Simulation summary

[harmonic transition-state theory on r2SCAN+rVV10//rev-vdW-DF2] surface reaction NH3(ads) → NH2(ads) + H(ads) on Cp-covered Rh(211) (1.7 Cp nm⁻²), surface cell area 1.78 nm² (remark: the same calculation in rev-vdW-DF2 missed its lab check on clean surfaces' barriers; the search may have missed a lower arrangement of the layer; any barrier to entering the layer is left out; the slab's lower magnetic state isn't used): base-10 logarithm of the reaction probability per incident gas molecule at 300 °C, if not blocked by the layer = -0.1
[harmonic transition-state theory on r2SCAN+rVV10//rev-vdW-DF2] conversion of surface-bound H2O to surface-bound OH and one H adatom on Ir(211) with acac preadsorbed at an areal density of 1.6 nm⁻², 1.82 nm² cell, acac: acetylacetonate (remark: the same calculation in rev-vdW-DF2 missed its lab check on clean surfaces' barriers; the layer has a lower arrangement that the search missed; counts from the reactant's rearranged layer; the top may be too high, as its layer is in a higher form than the reactant's; the search may have missed a lower arrangement of the layer; any barrier to entering the layer is left out): base-10 logarithm of the reaction probability per incident gas molecule at 300 °C, if not blocked by the layer = -0.5
[harmonic transition-state theory on optB88-vdW//rev-vdW-DF2] the reaction SiH3N(CH3)2* → N(CH3)2* + SiH3* on Si-terminated NbSi2(10-12) precovered with 3.9 N(CH3)2 per nm², 1.53 nm² cell (remark: the same calculation in rev-vdW-DF2 missed its lab check on clean surfaces' barriers; the layer rearranges into a higher form than its reference, and a lower one may exist; the barrier may be far too high, as the top wasn't joined to the reactant; a lower path, on which other bonds change too, may exist; no saddle, as the path falls straight to the products; may be too fast, as any rise to the separated fragments isn't counted): base-10 logarithm of the reaction probability per incident gas molecule at 300 °C, if not blocked by the layer = -15.1
[harmonic transition-state theory on r2SCAN+rVV10//rev-vdW-DF2] surface reaction HCOOH(ads) → HCOO(ads) + H(ads) on Cp-covered Ru(0001) (1.3 Cp nm⁻²), surface cell area 1.59 nm² (remark: the same calculation in rev-vdW-DF2 missed its lab check on clean surfaces' barriers; any barrier to entering the layer is left out): base-10 logarithm of the reaction probability per incident gas molecule at 300 °C, if not blocked by the layer = 0.0
[harmonic transition-state theory on optB88-vdW//rev-vdW-DF2] the reaction MoF6* → MoF5* + F* on Mo(110) precovered with 10.7 CO per nm², 1.12 nm² cell (remark: the same calculation in rev-vdW-DF2 missed its lab check on clean surfaces' barriers; any barrier to entering the layer is left out; may be too fast, as any rise to the separated fragments isn't counted): base-10 logarithm of the reaction probability per incident gas molecule at 300 °C, if not blocked by the layer = -3.8